HSE06 gives stannite-type Cu₂CdSiTe₄ (under uniaxial strain of -2% in the [100] direction) a computed energy band gap of 1.29 eV.
r2SCAN+D3(BJ)-ATM predicts that tetragonal KF₂ (space group I4/mmm) (remark: doubtful: the average over energy may be far from the value at the Fermi level itself, and can even change the other way) has a N(E) within ~0.4 eV of EF of 0.887 states/eV per atom.
r2SCAN+rVV10 predicts that orthorhombic Ca₂Pd₂Cu (space group Immm) (remark: doubtful: it includes the strain energy of another functional's geometry) has a formation enthalpy of -0.55 eV per atom.
rVV10 predicts that GeBi2S2Te2 (space group R3m) has an atomic volume of 29.6 Å³/atom.
LDA predicts that rhombohedral Rb₂ZrCl₆ (rubidium hexachlorozirconate) (space group R3̄) has a formation enthalpy of -2.17 eV per atom.
LDA gives monoclinic Ti₂Bi₅O₁₂ (space group C2/m) a N(E) within ~0.4 eV of EF of 0.262 states/eV per atom.
PBEsol predicts that BaTiO3 (space group Amm2) (+1.12% shear strain between [100] and [001]) has a lowest zone-center optical phonon frequency (negative if imaginary) of 148.4 cm⁻¹, an average high-frequency dielectric constant of 5.996 and a static refractive index n(0) averaged over directions of 2.449. Experiment gives unstrained BaTiO3 (P4mm) an electronic permittivity of 5.76 (square of refractive index). Experiment gives unstrained BaTiO3 (orthorhombic, Amm2) a refractive index of 2.395 (at 589 nm, least principal value).
HSE06 predicts that tetragonal HfTaIn₄ (space group P4/mmm) (+2% (001) biaxial strain) has a computed energy band gap of 0.00 eV.
vdW-DF3-opt1 gives monoclinic Ag₃NbS₂TeSe (space group Cm) a hole effective mass (harmonic mean over directions) of 0.572 mₑ.
PBEsol gives rhombohedral Hf₂CrMn₃ (space group R3̄m) (+1.5% axial strain along [11̄00] at fixed cross-section) (remark: without LO-TO splitting) an ω_max(Γ) of 341 cm⁻¹.
PBEsol predicts that rhombohedral BaGa (space group R3̄m) (remark: without LO-TO splitting) has an ω_max(Γ) of 213 cm⁻¹.
r²SCAN predicts that monoclinic Na₃LiSr₂O₄ (space group Cm) has an average high-frequency dielectric constant of 3.111 and a static refractive index n(0) averaged over directions of 1.764.